VOF3 in P21/c, neutral F vacancy, site 4e at 0.41 0.61 0.81, F-rich by r2SCAN+rVV10 → E_f 3.70 eV
Ba7In2Se6F8 in C2/m, neutral F vacancy, site 4i at 0.38 0 0.84, F-rich by r²SCAN → E_f 4.88 eV
YNi3Al9 in No. 155, neutral vacancy on the Y sublattice (V_Y), Y-rich by r²SCAN → E_f 3.63 eV
Sr4In2N in No. 141, neutral vacancy on the N sublattice (V_N), N-rich by r²SCAN → E_f 2.43 eV
ordered In0.25Al0.75Sb in No. 215, neutral vacancy on the Al sublattice (V_Al), Al-rich by r2SCAN+rVV10 → E_f 2.96 eV
Sr4AlTaO8 in No. 65, neutral vacancy on the O sublattice (V_O), site 4i at 0 0.16 0, O-rich by r²SCAN → E_f 6.63 eV
Sc3Co2Ge3 in Cmcm, neutral Sc vacancy, site 4c at 0 0.14 0.25, Sc-rich by r²SCAN → E_f 3.17 eV
Ir2CuAl4 in No. 166, neutral vacancy on the Cu sublattice (V_Cu), Cu-rich by r²SCAN → E_f 0.65 eV
Ag2B2SeS3 in C2, neutral Ag vacancy, Ag-rich by r²SCAN → E_f 0.43 eV
Co2FeAl in No. 225, neutral vacancy on the Co sublattice (V_Co), Co-rich by r²SCAN → E_f 1.98 eV
TiGeO4 in No. 65, neutral vacancy on the O sublattice (V_O), site 4h at 0.2 0 0.5, O-rich by r²SCAN → E_f 4.51 eV
CaWO4 in I41/a, neutral O vacancy, O-rich by r²SCAN → E_f 5.76 eV
BaZnGe in No. 194, neutral vacancy on the Ge sublattice (V_Ge), Ge-rich by r²SCAN → E_f 2.31 eV
KZn4P3 in No. 166, neutral vacancy on the Zn sublattice (V_Zn), site 6c at 0 0 0.2, Zn-rich by r²SCAN → E_f 0.79 eV
B2 CoAl in Pm-3m, neutral Al vacancy, Al-rich by r²SCAN → E_f 3.71 eV
ScFe4P2 in No. 136, neutral vacancy on the Sc sublattice (V_Sc), Sc-rich by r²SCAN → E_f 4.15 eV
W5Ge3 in No. 140, neutral vacancy on the W sublattice (V_W), site 4b at 0 0.5 0.25, W-rich by r²SCAN → E_f -0.49 eV
BiSb3S6 in No. 11, neutral vacancy on the Bi sublattice (V_Bi), Bi-rich by r2SCAN+rVV10 → E_f 2.75 eV
Li4GeO4 in No. 63, neutral vacancy on the Li sublattice (V_Li), site 8g at 0.15 0.27 0.25, Li-rich by r²SCAN → E_f 4.64 eV
Y2Rh4GaSi3 in No. 115, neutral vacancy on the Rh sublattice (V_Rh), site 2g at 0 0.5 0.64, Rh-rich by r²SCAN → E_f 1.12 eV
GaO in P41212, neutral O vacancy, O-rich by r²SCAN → E_f 4.64 eV
ordered Hg0.5Cd0.5O in No. 12, neutral vacancy on the Cd sublattice (V_Cd), Cd-rich by r²SCAN → E_f 5.81 eV
La2RuAgN in No. 123, neutral vacancy on the Ag sublattice (V_Ag), Ag-rich by r²SCAN → E_f 0.63 eV
B2 ScRh in Pm-3m, neutral Sc vacancy, Sc-rich by r²SCAN → E_f 3.40 eV
V7O13 in No. 2, neutral vacancy on the vanadium sublattice (v_V), site 2i at 0.22 0.78 0.55, V-rich by r2SCAN+U → E_f 4.05 eV
TaNi2Te2 in No. 62, neutral vacancy on the Ni sublattice (V_Ni), site 4c at 0.1 0.25 0.19, Ni-rich by r2SCAN+rVV10 → E_f 1.31 eV
NiPt3Si4 in No. 11, neutral vacancy on the Si sublattice (V_Si), site 2e at 0.82 0.25 0.04, Si-rich by r²SCAN → E_f 0.28 eV
C14 MgCo2 in No. 194, neutral vacancy on the Co sublattice (V_Co), site 2a at 0 0 0, Co-rich by r²SCAN → E_f 1.27 eV
BaNb2V2O11 in R-3m, neutral V vacancy, V-rich by r²SCAN → E_f 12.52 eV
Ag2AlBS4 in No. 82, neutral vacancy on the S sublattice (V_S), S-rich by r²SCAN → E_f 2.64 eV
Ba4Ta2O9 in P63/m, neutral Ta vacancy, Ta-rich by r²SCAN → E_f 13.93 eV
Sr2BN2F in No. 62, neutral vacancy on the F sublattice (V_F), F-rich by r²SCAN → E_f 6.80 eV